With r2SCAN+rVV10, we obtain for bare Mo(110) with adsorbed AlMe2Cl (coverage 0.89 per nm², reacted: split into AlC2H6 (on Mo) and Cl (on Mo), 1 Al-Cl bond opened) (remark: this method missed its lab check; counts from the monomer, though the vapour can be largely dimers; other products may be lower) a reactive adsorption energy from the gas (negative if exothermic) of -2.77 eV.
With HSE06 hybrid DFT, we obtain for interstitial O in a stack of orthorhombic Hf0.5Zr0.5O2 between TiN(111) electrodes (6.7 Å from the electrode's outer plane at interface 1, in the orthorhombic Hf0.5Zr0.5O2, 6.3×10¹³ per cm²) (remark: one site in one model; the defect moves or rebonds away from this site; includes a wider rearrangement of the stack; run without spin; only one void was searched; not checked against measurements) a ΔE_f at the gate-electrode Fermi level, O2 molecules as reference of -5.75 eV.
Calculations on the Ge_{Sb} defect in zinc blende GaSb [F-43m] (charge state -1, free-carrier scattering neglected, defect concentration 1 × 10²⁰ cm⁻³, T = 300 K, RTA) with PBEsol (partly with r2SCAN force constants) + T-matrix and Boltzmann transport (remark: the same calculation in r2SCAN missed its lab check on dopants that give free carriers; the defect's scattering is probably a little low; the host's gap nearly or wholly closes in this functional) yield a frequency up to which the spectral thermal conductivity integrates to 50% of κ_lat of 1.1 THz and a MFP below which phonons contribute 50% of the lattice thermal conductivity of 430 nm.
Calculations on the aqueous half-reaction [PtCl2(OH)3(H2O)]⁻ + 2 H⁺ + 2 e⁻ ⇌ [PtCl2(OH)(H2O)]⁻ + 2 H2O with DLPNO-CCSD(T)/CBS//B3LYP-D4 plus ωB97M-V/SMD solvation with no outer waters (remark: the same calculation in ωB97M-V/SMD missed its lab check; the method's mean absolute error on like measurements is 0.29 V) yield an E⁰ vs. standard hydrogen electrode of 1.15 V.